Simulation summary

We ran r2SCAN meta-GGA on H_i near the a-Al2O3/a-InGa3Zn2O8 interface (1.4 Å into the amorphous InGa3Zn2O8 from interface 2, bonded to 1 O at charge +1, bonded to 2 Ga at charge -1) (remark: one site in one model; one charge is only metastable; the same calculation in HSE06 missed its lab check) and found that its (+1/0) charge transition level above the a-InGa3Zn2O8 VBM is 4.28 eV. We ran TASK on V_O with added S near the a-HfO2/a-InGa3Zn2O8 interface (0.2 Å into the amorphous HfO2 from interface 1) (remark: one site in one model; the glass itself may hold the carrier; includes a wider rearrangement of the stack; the same calculation in HSE06 missed its lab check) and found that its (+4/0) charge transition level above the a-InGa3Zn2O8 VBM is 1.93 eV.